At the r2SCAN+rVV10 level, a short-circuited V(001)/KNbO₃(001)/V(001) capacitor with a tetragonal P4mm film (16 cation planes thick, ending in NbO2 below and KO above, bcc V strained to fit the film, abrupt single-domain model, polarized away from the top interface, planes counted from the interface that the polarization points away from) (remark: not checked against measurements; the electrode is strained by up to 5.8%) shows an out-of-plane polar cation-anion offset in cation plane 7 of 0.11 Å, an out-of-plane polar cation-anion offset in cation plane 8 of 0.17 Å, an out-of-plane polar cation-anion offset in cation plane 9 of 0.11 Å, an out-of-plane polar cation-anion offset in cation plane 10 of 0.16 Å, an out-of-plane polar cation-anion offset in cation plane 11 of 0.10 Å and an out-of-plane polar cation-anion offset in cation plane 12 of 0.15 Å. According to r2SCAN on HSE06 geometries, the zinc–selenium complex (Zn_Si–Se_Si) in diamond cubic elemental silicon (No. 227) (charge +1, spin 1/2, about Cs symmetry, nucleus: Se with 3 Si at 2.44 to 2.45 Å and 1 Zn at 2.62 Å, part of the defect, 3.99 Å from the atom with the most spin) (remark: probably depends on the cell's size; the isotropic part lacks core polarization; in a test radical the isotropic part was over 25% off the all-electron value) has an isotropic ⁷⁷Se hyperfine coupling a of -4.09 MHz and an axial ⁷⁷Se hyperfine coupling b (A∥ = a + 2b) of 3.00 MHz. According to RPBE//r2SCAN+rVV10, the reaction Al(CH3)2* → AlCH3* + CH3* (decomposition of an adsorbed fragment; the group's CH3 moves to a surface In atom that is bonded to its site, and its Al atom bonds to a surface P atom that is two bonds from its site) at two bonded surface atoms (In-CH3 and P-Al(CH3)2) on otherwise adsorbate-free InP(110) surface (surface cell area 1.47 nm²) (remark: r2SCAN+rVV10 missed its lab check on barriers; the surface rearranged as it relaxed) has an activation barrier (from the start of the path) of 0.69 eV and a reverse barrier of 0.17 eV. According to r2SCAN ΔSCF on r2SCAN+rVV10 geometries, a C atom (bonded to 3 H and N; one of 6 alike) of intact adsorbed ZrCp(NMe2)3 on bare, distorted (100) surface of cubic TaN (surface coverage 0.65 nm⁻²) (remark: not checked against measurements; the thin slab distorts; the surface is metastable, as it has a lower form; the slab is probably too thin, so it may be 0.4 eV off) has a core-level C 1s binding-energy shift (relative to C bonded to 3 H and N in gaseous ZrCp(NMe2)3, after adding the adsorbate-free surface's work function) of -1.39 eV, an initial-state part of the C 1s shift (relative to C bonded to 3 H and N in gaseous ZrCp(NMe2)3, after adding the adsorbate-free surface's work function) of 0.95 eV and a final-state (screening) part of the C 1s shift (relative to C bonded to 3 H and N in gaseous ZrCp(NMe2)3, after adding the adsorbate-free surface's work function) of -2.34 eV.